Crystal; Space group; Case; Functional; Result
Ta4AlW5; #123; under biaxial strain of +2.4% in the (100) plane, other dimensions fixed; r²SCAN; "average distance from each atom to its closest neighbor 2.811 angstrom; minimum first-shell coordination distance d_min of Al 2.727 angstrom; maximum first-shell Al–neighbour separation r_max 3.356 angstrom"
Co5Al7; #38; [100], [010] shear strain component = +3%; PBEsol; "average distance from each atom to its closest neighbor 2.409 angstrom; minimum first-shell coordination distance d_min of Al 2.349 angstrom; maximum first-shell Al–neighbour separation r_max 2.876 angstrom"
Au6Sn5; C2/c; +1.5% biaxial strain in the (001) plane, other dimensions held; r²SCAN; "average distance from each atom to its closest neighbor 2.810 angstrom; minimum first-shell coordination distance d_min of Sn 2.763 angstrom; maximum first-shell Sn–neighbour separation r_max 3.098 angstrom"
Co2PtCu; P4mm; on the lattice of Co2NiCu; PBEsol; "average distance from each atom to its closest neighbor 2.381 angstrom; ⟨dNN⟩ (Pt site, 12-fold coordination) 2.533 angstrom"
MnP-type molybdenum monoarsenide; #62; [001], [010] shear strain component = +6.75%; r²SCAN; "average distance from each atom to its closest neighbor 2.537 angstrom; minimum first-shell coordination distance d_min of Mo 2.537 angstrom; maximum first-shell Mo–neighbour separation r_max 2.688 angstrom"
Ni2B (dinickel boride); #140; [001] axis strained by +1%, remaining dimensions unchanged; r²SCAN; "average distance from each atom to its closest neighbor 2.117 angstrom; minimum first-shell coordination distance d_min of Ni 2.117 angstrom; maximum first-shell Ni–neighbour separation r_max 2.707 angstrom"
GeBi2Te4; R-3m; -3.6% uniaxial strain along [11-20], other dimensions held; r²SCAN+rVV10; "average distance from each atom to its closest neighbor 2.989 angstrom; minimum first-shell coordination distance d_min of Bi 3.018 angstrom; maximum first-shell Bi–neighbour separation r_max 3.245 angstrom"
Co5Mn2; #12; fixed Co5Pd2 cell; PBEsol; "average distance from each atom to its closest neighbor 2.502 angstrom; ⟨dNN⟩ (Mn site, 12-fold coordination) 2.564 angstrom"